Calculated properties

formula	symmetry	theory	result
Sc2MgAu4Sn	R-3m	r²SCAN	ΔEf -0.71 eV/atom
BaRh3Si2	Imma	r²SCAN	mean Bader basin volume V_Bader of Ba 22.1 Å3; mean Bader basin volume V_Bader of Rh 18.7 Å3; mean Bader basin volume V_Bader of Si 12.2 Å3